α-cristobalite SiO2(101) surface with a single-silanol density of 4.9 nm⁻², reaction O-AlEt2* + O3 → O-AlEt(CH2CH2-OOOH)* (oxidant's insertion; following O-H* + AlEt3 → O-AlEt2* + C2H6; the grafted Al is bonded to one O and one OH of the surface), 1.63 nm² supercell by transition-state theory on r2SCAN+rVV10 (remark: not checked against measurements; a higher saddle may lie on the way; a lower path may exist; a spin crossing wasn't calculated; a structure isn't fully relaxed; an electron probably moves on adsorption; its electronic state is in doubt; one determinant describes ozone poorly; the surface has already gained unpaired spins) => lg(k/s⁻¹), adsorbed state → TS, at 100 °C -0.5, lg(k/s⁻¹), adsorbed state → TS, at 200 °C 2.0, lg(k/s⁻¹), adsorbed state → TS, at 300 °C 3.6, lg(k/s⁻¹), adsorbed state → TS, at 400 °C 4.8